Within r2SCAN+rVV10, WOF4 adsorbed on silanol-terminated α-cristobalite SiO2(101), 4.9 single (non-geminal) silanols per nm² (molecular adsorbate, areal density 0.61 nm⁻²) is found to have an E_def,surf of 0.17 eV, a deformation energy of the adsorbate of 0.18 eV, an interaction energy of the deformed adsorbate and surface of -1.45 eV, a dispersion component of the adsorption energy from the nonlocal correlation functional of -0.21 eV, a change in zero-point energy upon adsorption of 0.02 eV and a top harmonic vibrational wavenumber of the adsorbate of 1068 cm^-1. Within DFT-HSE06, an O vacancy with added 2 H near the interface of monoclinic HfO2(001) on amorphous SiO2 (0.5 Å into the monoclinic HfO2 from interface 2) (remark: one site in one model; the passivant doesn't stay bonded at the defect) is found to have a M_tot (spin) for charge state +3 of 1 μB and a Hirshfeld spin moment of the Si atom carrying the most spin, charge state +3 of 0.69 μB. CpH adsorbed on Si-terminated HfSi(210) (axes b < c < a) was studied in rev-vdW-DF2, where its change in zero-point energy upon adsorption equals 0.02 eV, its net atoms-in-molecules (AIM) charge of the adsorbate equals -1.11 e, its work function shift on adsorption at 1 adsorbate per 1.07 nm² equals -0.48 eV and its top harmonic vibrational frequency of the adsorbed species equals 3115 cm^-1. clean AlN(10-10) was studied in r2SCAN on r2SCAN+rVV10 geometries, where its out-of-plane ε∞ in the middle of a thin slab equals 4.4. A H interstitial defect complexed with an In vacancy in monoclinic InGaZnO4 [#10] (ordered cation distribution, stable (not metastable) configuration for each charge state) was studied in DFT-HSE06 (remark: the supercell may bias an open shell's anisotropy; not checked against measurements), where its defect level E(-1/-2) − Ev, hydrostatic strain with ΔV/V₀ = -1.5% equals 1.258 eV, its defect level E(-1/-2) − Ev, hydrostatic strain with ΔV/V₀ = +1.5% equals 1.291 eV, its defect level E(-1/-2) − Ev, (001) biaxial strain of -2% equals 1.334 eV, its defect level E(-1/-2) − Ev, (001) biaxial strain of +2% equals 1.206 eV, its CTL (-1/-2) referenced to the valence band edge at -1% strain, uniaxial loading along [100] equals 1.287 eV and its CTL (-1/-2) referenced to the valence band edge at +1% strain, uniaxial loading along [100] equals 1.260 eV. Within DD-r2SCAN, N on the O site complexed with C on the O site in m-HfO2 (global-minimum configuration found for each charge state) (remark: the supercell may bias an open shell's anisotropy; not checked against measurements) is found to have a lowest eigenvalue of the elastic dipole tensor in charge state +2, with the Fermi level at the VBM (positive for lattice expansion) of -0.4 eV, an elastic dipole tensor, middle principal component, q = +2, EF at VBM, positive if the defect expands the lattice of 1.5 eV and a most positive principal value of the elastic dipole tensor for charge state +2, Fermi level pinned at the VBM (positive for an expansive defect) of 7.2 eV. Within r2SCAN+rVV10, polar orthorhombic (Pca21) Hf0.5Zr0.5O2 with Ce on 6.25% of the cation sites ((111) film at -2% biaxial strain, one quasi-random Hf15Zr15Ce2O64 cell, single domain, axis 1 the long one and 3 along the polarization as counted from fluorite) is found to have a clamped-ion piezoelectric constant e33 of 0.65 C/m², an internal-strain term of e33 of -2.64 C/m² and a clamped-ion elastic constant C33 of 454 GPa. Within PBEsol on HSE06 geometries, substitutional Mo in Si (charge -1, spin 1/2, about D2d symmetry, nucleus: Si with 4 Si at 2.35 to 2.36 Å, 3.87 Å from the atom with the most spin, mean of 8 alike) (remark: the isotropic part lacks core polarization) is found to have an isotropic HFCC of ²⁹Si of -3.84 MHz and an anisotropic ²⁹Si hyperfine constant b (A∥ = a + 2b) of -0.85 MHz. Within DFT-r2SCAN, an In atom (with a share of the trapped electrons; neighbours O at 2.12, 2.14, 2.27 and 2.38 Å; nearest metal Zn at 2.61 Å; 5.52 Å from the defect) at interstitial H (charge -1; as a hydroxyl; nearest metals In at 2.3 Å, Zn at 2.4 Å, Zn at 2.6 Å, In at 2.7 Å and Zn at 2.7 Å) in a-InZnO (In:Zn = 1:3) (remark: a learned potential made the glass; it may ionize in a larger cell; metals trap two of the electrons, and in HSE06 such forms are almost never as stable as charge +1) is found to have an additional s electron count in the atom's sphere compared with its defect-free value of 0.16. Within r2SCAN+rVV10//rev-vdW-DF2, Mo(NH2)(HI)* → Mo(NH2)* + HI* on the Mo/N-terminated β-Mo2N(001) surface (remark: the same calculation in rev-vdW-DF2 missed its lab check) is found to have a forward activation barrier from the adsorbed reactant of 0.38 eV. Within DFT-PBEsol, the nonpolar Pbcn phase of HfO2 with 3.12% cation-site Gd and 1.56% anion-site F substitution (zero stress, one Hf31GdO63F special quasirandom structure (SQS)) (remark: not checked against measurements) is found to have a total energy relative to the ferroelectric orthorhombic phase (Pca21) of 67.3 meV per formula unit. gaseous RhO(acac)(CO) (acac: acetylacetonate) was studied in PBE0-D3(BJ)//ωB97X-D3(BJ) (remark: the singlet is spin-contaminated, so the true gap may be twice this), where its singlet–triplet splitting E(S) − E(T) equals 29.8 kJ/mol. the Σ9 (221)[1-10] symmetric tilt grain boundary in CsCl-type NiAl was studied in DFT-PBEsol (remark: not checked against measurements; a lower structure may exist), where its grain boundary energy equals 1.082 J m-2. A Cl atom (in Cl2Ge; bonded to Ge, and to Si of the surface) of reacted GeCl4 (split into Cl3Ge (on Ni and Si) and Cl (on Si)) on bare (010) surface of NiSi (space group Pnma, b < a and b < c) (surface concentration Γ = 0.89 nm⁻²) was studied in r2SCAN on r2SCAN+rVV10 geometries (remark: the thin slab distorts; the surface is metastable, as it has a lower form; other products may be lower), where its net Bader charge of the chlorine atom in the ground state equals -0.68 e, its final-state Bader charge of Cl, including the core-hole charge equals -0.08 e and its number of electrons gained by the adsorbate on core-hole formation from Bader analysis, which overestimates the charge transfer equals 0.56. Mn on the Si site in beta-Si3N4 (charge 0, spin 3/2, about Cs symmetry, nucleus: Si with 4 N at 1.69 to 1.74 Å, 2.97 Å from the atom with the most spin, mean of 2 alike) was studied in r2SCAN on HSE06 geometries (remark: the isotropic part lacks core polarization), where its isotropic HFCC of ²⁹Si equals -7.91 MHz and its anisotropic ²⁹Si hyperfine constant b (A∥ = a + 2b) equals -0.74 MHz. C at the 86° (8 -9 1 5)/(4 -3 -1 -15) asymmetric GB in hcp Ru (lowest arrangement found, 7.72 solute atoms per nm²) was studied in DFT-PBEsol (remark: not checked against measurements; the solute changed the boundary's structure; a lower structure may exist), where its average E_seg per solute atom with respect to the preferred site in bulk Ru, negative if bound equals -1.41 eV.